* monoclinic HfO2 (P21/c), Rh on Hf's site, charge -1, atom: Hf with 7 O at 2.06 to 2.24 Å, 3.8 Å from the defect: HSE06 ΔSCF on r²SCAN geometries (remark: such values missed their lab check, which had only other elements; the frozen core may make Hf's shifts 10 to 20% too large) Hf 4f core-level shift (CLS) referenced to the ideal bulk crystal -0.42 eV